Pb3STeSe (space group C2/m) / HISS / volume 29.8 Å³ per atom
HgB2SnO6 (space group R-3) / DFT-LDA (remark: doubtful: it includes the strain energy of another functional's geometry) / formation energy -2.04 eV per atom
Sn3Sr (space group R-3m), Zr incorporated on the Sr sublattice (Zr_Sr) (site 1 of 2), 1 in 8 / r2SCAN meta-GGA (remark: doubtful: the cells may differ in a second way, such as a distortion that only some of them made, so their differences needn't come from the stated change) / density of states within about 0.4 eV of the Fermi level 0.449 states/eV per atom
(110) AlHfC2 surface (space group P4/mmm), 6.8 Å film / optB88-vdW / density of states within about 0.2 eV of the Fermi level 0.635 states/eV per atom
Hf3Ge3N8 (space group C2), Al incorporated on the Ge sublattice (Al_Ge) (site 1 of 2), 1 in 6 / HSE06 hybrid DFT (remark: doubtful: it includes the strain energy of another functional's geometry) / substitution energy -0.94 eV
(010) RhSr2BaO5 surface (space group Immm), 11.9 Å film / DFT (PBEsol) / magnetic moment 0.08 μB per atom
MgZr3Ti2 (space group P4/mmm) / r2SCAN meta-GGA / formation energy 0.03 eV per atom
Mg2ZnN2 (space group C2/m), (100) surface, 4.6 Å film / BEEF-vdW (remark: doubtful) / work function 4.21 eV
Ba3LiZn2Cd3Ga6 (space group C2) / SOGGA11 (remark: doubtful: it includes the strain energy of another functional's geometry) / formation energy -0.34 eV per atom
PtPdBa2S12 (space group P-1) / r2SCAN meta-GGA / hole mass (harmonic mean over directions) 1.109 m_e / energy of mixing from BaPtS6 and BaPdS6 in the P-1 structure 0.419 meV/atom
(110) CuPd2V surface (space group P4/mmm), 3.8 Å film / HSE06 hybrid DFT / density of states within about 0.2 eV of the Fermi level 0.451 states/eV per atom / spin polarisation near the Fermi level 26.77 % / largest spin moment on one atom 2.400 μB
15R-SiC, Pb incorporated on the Si sublattice (Pb_Si) (site 5 of 5), 1 in 35 / r2SCAN meta-GGA / lattice constant a 3.096 Å / lattice constant c 37.99 Å / mean distance from the doped site to its 4 nearest neighbours 2.160 Å / change in volume per atom 1.716 %
Ca3SbBr3 (space group Pm-3m), neutral Sb-on-Br antisite, 28-atom cell / r2SCAN meta-GGA / computed widest gap near the Fermi level 0.869 eV / computed gap between filled and empty levels 0.000 eV
Cu5Pd4 (space group Immm), neutral Cu on the Pd site (Cu_Pd), 27-atom cell / DFT (PBEsol) / density of states within about 0.4 eV of the Fermi level 0.530 states/eV per atom
B11 AuTi (space group P4/nmm), Fe incorporated on the Ti sublattice (Fe_Ti), 1 in 16 / DFT (PBEsol) / density of states within about 0.4 eV of the Fermi level 0.674 states/eV per atom / spin polarisation near the Fermi level 3.94 % / net spin moment of the cell 2.296 μB / largest spin moment on one atom 2.422 μB
Zn3SeTe2 (space group Pmm2), As incorporated on the Te sublattice (As_Te) (site 2 of 3), 1 in 8 / HSE06 hybrid DFT / computed widest gap near the Fermi level 1.560 eV / computed gap between filled and empty levels 0.000 eV